DFT results

In7N2PAs4 in Imm2, no. 44
functional: PBEsol+D3(BJ)
calculated band gap: 0.00 eV

Ag2YAsO4 in P2/m, no. 10, lattice fixed to that of Na2YAsO4
functional: SCAN+rVV10
calculated band gap: 0.00 eV

Ti2Si5C7 in R3m, no. 160, biaxial ε∥ = -2.25%, (0001) plane
functional: GW (G0W0 from PBE)
calculated band gap: 1.81 eV

Hf2TiSiO8 in Cmm2, no. 35
functional: mBJ
calculated band gap: 3.20 eV

ordered Mg0.4Zn0.6Se in Imm2, no. 44
functional: GW (G0W0 from r²SCAN)
calculated band gap: 3.14 eV

ordered Ti0.8Zr0.2Fe in P4/mmm, no. 123, under 6 GPa pressure
functional: HSE
calculated band gap: 0.00 eV

C6H23N3NiO7Se in P-1, on the lattice of C6H23N3NiO7S
functional: HSE
calculated band gap: 4.22 eV

SrCaY4O8 in Amm2, no. 38, biaxial ε∥ = +2.4%, (001) plane
functional: GGA-PBEsol
calculated band gap: 3.18 eV

MoPt12 in Im-3, no. 204
functional: HSE
calculated band gap: 0.00 eV

Zr6O2N in P-31m
functional: r²SCAN
calculated band gap: 0.00 eV

MoAsP in Pca21, no. 29, biaxial ε∥ = -1%, (001) plane
functional: GGA-PBEsol
calculated band gap: 0.00 eV

C6F8O4 in P-1, no. 2, ε = +3% along [100], all other strain components zero
functional: rVV10
calculated band gap: 3.02 eV

BiSbTe2Se2 in Cm, at 1 GPa
functional: PBEsol+D3(BJ)
remark: doubtful: the cells may differ in a second way, such as a distortion that only some of them made, so their differences needn't come from the stated change
calculated band gap: 0.00 eV

Ga4N3P in R3m, no. 160, under 8 GPa pressure
functional: MN15-L
calculated band gap: 0.00 eV

TiCoSi in Pnma
functional: LAK
calculated band gap: 0.00 eV

MgCd2Cl6 in C2/m, no. 12, lattice fixed to that of MgZn2Cl6
functional: HSE
calculated band gap: 5.35 eV